Calculated properties

DFT-HSE06 gives TiPdIn (P63/mmc) (on the lattice of TiPdAl) a calculated band gap of 0.00 eV.